When the reaction Ru(tmm)(CO)3 → Ru(tmm)(CO)2* + CO (Ru(tmm)(CO)3 = tricarbonyl(trimethylenemethane)ruthenium) at a full inhibitor layer of trimethoxy(propyl)silane (bound by Si(nPr)(OMe)3 + H* → SiC5H13O2* + CH4O; 1.6 per nm²), less one molecule per cell, on amorphous Ta2O5 film surface with an areal OH density of 4.7/nm² (1.27 nm² cell) is calculated with optB88-vdW//r2SCAN+rVV10 (remark: not checked against measurements; one patch of a glass that a learned potential made; the slab has a lower form), the reaction energy with the products still adsorbed, referenced to the separated reactants is 0.39 eV and the overall energy change of reaction from isolated reactants to isolated products is 0.66 eV.
When Si2H6* → SiH3SiH2* + H* on Ir(111) precovered with 13.6 F/nm² (1.03 nm² cell) is calculated with RPBE//rev-vdW-DF2 (remark: not checked against measurements; an adsorbed state may be short-lived; it may split as it lands), the ΔrE for separately adsorbed species is 0.15 eV.
When the etch step ClF3(g) → Cl (on 1 Al) + 2 F (each on 1 Al) + F (on 2 Al) (ClF3 breaking its Cl-F bond) on clean Al(111) surface (1.10 nm² cell) is calculated with rev-vdW-DF2//r2SCAN+rVV10 (remark: not checked against measurements), the reaction energy referenced to the separated reactants is -11.75 eV.
When the reaction Si3H8* + I* → SiH3SiH2SiH2* + HI* on Si-terminated ZrSi2(021) (axes c < a < b) is calculated with optB88-vdW//rev-vdW-DF2 (remark: not checked against measurements; a pose with a barely broken bond is lower), the ΔrE for separately adsorbed species is 0.60 eV.
We ran PBE0-D3(BJ) on r2SCAN+rVV10 geometries on the reaction Si-H + HBr → Si-Br + H2 of one molecule with one Si-H bond in a-SiCN:H with 39 at.% H (modeled as Si36N22C28H54) (at one 1.5 Å bond picked as typical, with the attacked Si bonded to 1 H, 1 N and 2 C, and the leaving H to 1 Si) (remark: the same calculation in r2SCAN+rVV10 missed its lab check on reaction energies; the glass is a bond-switching model) and found that its E_products − E_reactants (free molecule and empty glass as reactants, byproduct removed to the gas phase) is -1.05 eV.
When the elementary step PF2* → PF* + F* at the Al/Ni-terminated (110) surface of NiAl is calculated with rev-vdW-DF2 (remark: not checked against measurements), the ΔrE for separately adsorbed species is -0.78 eV.
When the reaction Ta(N(CH3)2)3(NH)* + H* → Ta(N(CH3)2)2(NH)* + HN(CH3)2* on N-terminated ε-TaN(10-11) is calculated with RPBE//rev-vdW-DF2 (remark: this method puts whole depositions too far uphill), the ΔrE for separately adsorbed species is -0.29 eV.
When *AlClI2 → *AlI2 + *Cl on theta-CuAl2(001) (Al-terminated) is calculated with RPBE//rev-vdW-DF2 (remark: this method puts whole depositions too far uphill), the ΔrE for separately adsorbed species is 0.02 eV.